r²SCAN run on vacancy-compensated Er-doped Pca2₁ Hf0.5Zr0.5O2, Er on 6.25% of cation sites and vacancies on 1.56% of O sites, clamped to the polar phase's (001) plane at +2% biaxial strain, in its own lowest orientation, one quasi-random Hf15Zr15Er2O63 cell (remark: not checked against measurements) finished: shortest cell edge in the pseudocubic setting = 5.011 Å, b_pc (a_pc ≤ b_pc ≤ c_pc) = 5.167 Å, longest pseudocubic lattice parameter = 5.382 Å
LDA run on vacancy-compensated Ba-doped Pca2₁ Hf0.5Zr0.5O2, Ba on 3.12% of cation sites and vacancies on 1.56% of O sites, clamped to the polar phase's (001) plane at +2% biaxial strain, in its own lowest orientation, one quasi-random Zr16Hf15BaO63 cell (remark: not checked against measurements) finished: shortest cell edge in the pseudocubic setting = 4.938 Å, b_pc (a_pc ≤ b_pc ≤ c_pc) = 5.099 Å, longest pseudocubic lattice parameter = 5.321 Å
LDA run on Si/Ce-codoped HfO2 in the antipolar Pbca phase, 6.25 cation% Si and 6.25 cation% Ce, stress-free, one quasi-random Hf28Si2Ce2O64 cell (remark: not checked against measurements) finished: shortest cell edge in the pseudocubic setting = 4.967 Å, b_pc (a_pc ≤ b_pc ≤ c_pc) = 5.024 Å, longest pseudocubic lattice parameter = 5.171 Å
PBEsol run on antipolar orthorhombic (Pbca) ZrO2 with Ba on 6.25% of the cation sites and compensating vacancies on 3.12% of the O sites, clamped to the polar phase's (001) plane at -2% biaxial strain, in its own lowest orientation, one quasi-random Zr30Ba2O62 cell (remark: not checked against measurements) finished: shortest cell edge in the pseudocubic setting = 4.948 Å, b_pc (a_pc ≤ b_pc ≤ c_pc) = 5.193 Å, longest pseudocubic lattice parameter = 5.303 Å
r²SCAN run on tetragonal (P42/nmc) Hf0.5Zr0.5O2 with Ag on 6.25% of the cation sites and compensating vacancies on 4.69% of the O sites, stress-free, one quasi-random Hf15Zr15Ag2O61 cell (remark: not checked against measurements; the tetragonal cell is distorted, and is tetragonal only on average) finished: shortest cell edge in the pseudocubic setting = 5.113 Å, b_pc (a_pc ≤ b_pc ≤ c_pc) = 5.115 Å, longest pseudocubic lattice parameter = 5.174 Å
r²SCAN+rVV10 run on P21/c HfO2 with 6.25% of the cations replaced by Lu, charge-balanced by O vacancies at 1.56% site concentration, clamped to the polar phase's (111) plane at +2% biaxial strain, in its own lowest orientation, one quasi-random Hf30Lu2O63 cell (remark: not checked against measurements) finished: shortest cell edge in the pseudocubic setting = 4.950 Å, b_pc (a_pc ≤ b_pc ≤ c_pc) = 5.110 Å, longest pseudocubic lattice parameter = 5.306 Å
PBEsol run on Y-doped antipolar orthorhombic Pbca ZrO2 with 12.5% Y on the cation sites and 3.12% charge-compensating O vacancies on the O sites, clamped to the polar phase's (111) plane at -2% biaxial strain, in its own lowest orientation, one quasi-random Zr28Y4O62 cell (remark: not checked against measurements) finished: shortest cell edge in the pseudocubic setting = 5.072 Å, b_pc (a_pc ≤ b_pc ≤ c_pc) = 5.106 Å, longest pseudocubic lattice parameter = 5.190 Å
r²SCAN run on La-doped antipolar orthorhombic Pbca ZrO2 with 12.5% La on the cation sites and 3.12% charge-compensating O vacancies on the O sites, clamped to the polar phase's (111) plane at +2% biaxial strain, in its own lowest orientation, one quasi-random Zr28La4O62 cell (remark: not checked against measurements) finished: shortest cell edge in the pseudocubic setting = 5.184 Å, b_pc (a_pc ≤ b_pc ≤ c_pc) = 5.228 Å, longest pseudocubic lattice parameter = 5.327 Å
HSE06 run on monoclinic (P21/c) HfO2 with Pr on 18.8% of the cation sites and compensating vacancies on 4.69% of the O sites, stress-free, one quasi-random Hf26Pr6O61 cell (remark: not checked against measurements) finished: shortest cell edge in the pseudocubic setting = 5.227 Å, b_pc (a_pc ≤ b_pc ≤ c_pc) = 5.257 Å, longest pseudocubic lattice parameter = 5.358 Å
LDA run on polar orthorhombic (Pca21) Hf0.5Zr0.5O2 with uncompensated vacancies on 1.56% of the O sites, clamped to the polar phase's (001) plane at 0% biaxial strain, in its own lowest orientation, one quasi-random Hf16Zr16O63 cell (remark: not checked against measurements) finished: shortest cell edge in the pseudocubic setting = 4.997 Å, b_pc (a_pc ≤ b_pc ≤ c_pc) = 5.004 Å, longest pseudocubic lattice parameter = 5.197 Å
r²SCAN+rVV10 run on nitrogen-doped polar orthorhombic HfO2 (space group Pca2_1), N on 3.12% of anion sites, compensating V_O on 1.56% of O sites, clamped to the polar phase's (111) plane at -2% biaxial strain, in its own lowest orientation, Hf32O61N2 cell (remark: not checked against measurements) finished: shortest cell edge in the pseudocubic setting = 4.996 Å, b_pc (a_pc ≤ b_pc ≤ c_pc) = 5.023 Å, longest pseudocubic lattice parameter = 5.191 Å
LDA run on P42/nmc tetragonal HfO2, K on 6.25% of cation sites, compensating O vacancies on 4.69% of O sites, stress-free, one quasi-random Hf30K2O61 cell (remark: not checked against measurements; the tetragonal cell is distorted, and is tetragonal only on average) finished: shortest cell edge in the pseudocubic setting = 5.046 Å, b_pc (a_pc ≤ b_pc ≤ c_pc) = 5.053 Å, longest pseudocubic lattice parameter = 5.090 Å